Computed values

Crystal & Space group & Method & Mean nearest-neighbour (NN) distance of indium for a coordination number of 6 [Å] & Mean nearest-neighbour (NN) distance of scandium for a coordination number of 6 [Å] \\
\hline
Na3Sc2InS6 (sodium scandium indium sulfide) & C2/m & PBEsol & 2.629 & 2.587 \\